Task: estimate the r2SCAN meta-GGA result for YbFe2Ge2 in I4/mmm.
Answer: number of 4s electrons per germanium atom in filled states 1.3, occupied Ge 4s band center relative to the Fermi level -9.27 eV, number of 4p electrons per germanium atom in filled states 3.1 and occupied Ge 4p band center relative to the Fermi level -3.25 eV

Q: What does r2SCAN meta-GGA give for LaPd4Al8 in I4/mmm?
A: The number of 3p electrons per aluminum atom in filled states is 2.1 and the occupied Al 3p band center relative to the Fermi level is -3.83 eV.